cubic ScAl3(111)/tetragonal Cu2CdSnS4(103), coincidence cell 3 by r2SCAN+rVV10 -> shortest distance across 2.30 Å, interface dipole -0.886 eV
P-31m CaSb2O6(10-12) on I-4 Cu2ZnSnS4(100) by r2SCAN+rVV10 -> shortest distance across 1.93 Å
cubic TaIr3(100)/orthorhombic MgB7(010) by r2SCAN+rVV10 -> shortest distance across 2.18 Å, interface dipole 1.48 eV
α-Al(100)/cubic NaF(100) by r2SCAN+rVV10 -> shortest distance across 1.89 Å, interface dipole 2.19 eV